{"compound": "rhombohedral As2S9", "space_group": "#155", "method": "r2SCAN meta-GGA", "volume per atom [Å3/atom]": 37.1}
{"compound": "hexagonal BIn2Pd6", "space_group": "#186", "method": "GGA-PBEsol", "enthalpy of formation [eV per atom]": -0.51}